First-principles data

formula; symmetry; case; expt.; functional; remark; calculated smallest direct gap [eV]
ScHO₂; P2₁/m; -; -; PBE0; -; 6.700
LiBiCl₄; -; sheet; -; r²SCAN; -; 3.559
moissanite-6H (carborundum); -; +1.6% biaxial strain in the (0001) plane, other dimensions held; unstrained SiC (cubic, F-43m): smallest direct gap = 6.0 eV (300 K); GFN1-xTB (tight binding); -; 2.959
indium monochloride; -; sheet, on the lattice of InBr; -; GGA-PBEsol; -; 2.827
ordered Zr₀.₂₅Ti₀.₇₅O₂; I-42m; on the lattice of Hf3ZrO8; -; GGA-PBE; -; 2.190
MgSnS2; P4/nmm; at 2 GPa; -; HSE06@PBE; -; 1.772
MgSn2GeO4; Cm; at 2 GPa; -; MS2; -; 1.254
ordered MoS₁.₇₅Se₀.₂₅; Pm; -; -; mBJ; -; 1.445
Ba₂HfZrO₆; P4/mmm; on the lattice of Sr2HfZrO6; -; HSE03; -; 4.845
ordered Hf₀.₅Zr₀.₅O₂; P2₁; -; -; GW (G0W0@PBE); -; 5.370
LuF3; P-3m1; -3.6% uniaxial strain along [0001], other dimensions held; -; GGA-PBE; doubtful; 7.785
Mg₂AsCl; P3m1; -; -; HSE06@PBE; -; 2.007